| Crystal | Symmetry | Case | Theory | Remark | Result |
|---|---|---|---|---|---|
| NbO5Ta | Pm | ε = +2% along [001], all other strain components zero | MACE-MPA-0 (machine-learned potential) | doubtful | energy relative to the unstrained cell 5.310 meV/atom; uniaxial stress, positive in tension 5.734 GPa |
| IInO3 | P63 | - | GGA-PBEsol | - | density 6.359 g/cm³; mean distance to the nearest neighbour 2.224 Å; lattice constant a 5.454 Å; lattice constant c 5.874 Å; mean distance from the In site to its 6 nearest neighbours 2.243 Å |